{"formula": "Al-site Ag at the [1-10] symmetric tilt Σ3 (111) grain boundary in CsCl-type RhAl", "case": "substituting on the most open Al site, one solute atom per 0.61 nm²", "xc": "r²SCAN", "remark": "not checked against measurements", "segregation energy relative to a substitutional site in bulk RhAl (negative = favorable segregation) [eV]": -0.48}